Computed values

| crystal | symmetry | functional | result |
|---|---|---|---|
| cubic Sc3MgO | #221 | SevenNet-0 (machine-learned potential) | E_form -1.38 eV/atom |
| triclinic C12H4F4Cl2O2 | #2 | HSE06+D3(BJ) | theoretical band gap 2.33 eV |